Cu₄Al₃SbS₈O₃₂ (20-1) (C2/m, monoclinic) by r²SCAN -> ionization potential (IP) 5.21 eV
NiLi₂O₂ (0001) (P-3m1, trigonal) by r2SCAN+U -> ionization potential (IP) 3.29 eV
Mg2B2O5 (P-1), (10-2) surface by r²SCAN -> ionization potential (IP) 6.14 eV
Mg3ZnS4 (P3m1), (11-20) surface by r²SCAN -> ionization potential (IP) 6.45 eV
NbCu₂NaS₄ (010) (Ama2, orthorhombic) by r²SCAN -> ionization potential (IP) 5.22 eV
Mg₂AgF₅ (021) (Cmcm, orthorhombic) by r²SCAN -> ionization potential (IP) 6.01 eV
Be₄Te₃Se (102) (I-42m, tetragonal) by r2SCAN+rVV10 -> ionization potential (IP) 5.66 eV
ZnHg₃S₄ (100) (P-43m, cubic) by r2SCAN+rVV10 -> ionization potential (IP) 5.78 eV
Ga3SiCN3 (P3m1), (11-20) surface by r²SCAN -> ionization potential (IP) 5.40 eV
BaNd2S4 (Pnma), (001) surface by r2SCAN+rVV10 (remark: 4f levels left out) -> ionization potential (IP) 6.01 eV
SnBaS₂ (010) (P2₁/c, monoclinic) by r²SCAN -> ionization potential (IP) 4.04 eV
MgSiTeO₆ (0001) (P-31c, trigonal) by r²SCAN -> ionization potential (IP) 6.60 eV
NpAc₆O₁₂ (0001) (R-3, rhombohedral) by r²SCAN -> ionization potential (IP) 4.62 eV
Al₂CTe (101) (I-42d, tetragonal) by r²SCAN -> ionization potential (IP) 4.67 eV
ZnCu₂GeTe₂S₂ (100) (C2, monoclinic) by r2SCAN+rVV10 -> ionization potential (IP) 4.79 eV
SrIn2O4 (Pnma), (001) surface by r²SCAN -> ionization potential (IP) 5.57 eV
rhombohedral lanthanum oxyfluoride (0001) by r²SCAN -> ionization potential (IP) 6.00 eV
Sn₂As₂Se₅ (0001) (P-3m1, trigonal) by r2SCAN+rVV10 -> ionization potential (IP) 5.20 eV
GaCdAgTe₃ (010) (Cc, monoclinic) by r2SCAN+rVV10 -> ionization potential (IP) 5.23 eV
CaBeO2 (I-42d), (110) surface by r²SCAN -> ionization potential (IP) 4.69 eV
Ga₄In₂O₉ (100) (C2/m, monoclinic) by GGA-PBEsol -> ionization potential (IP) 6.76 eV
sulvanite-type copper vanadium telluride (100) by r²SCAN -> ionization potential (IP) 4.40 eV
Ba₃P₂Se₄O₄ (001) (P-1, triclinic) by r2SCAN+rVV10 -> ionization potential (IP) 5.20 eV
Sr₂H₂Te (103) (I4/mmm, tetragonal) by r²SCAN -> ionization potential (IP) 3.75 eV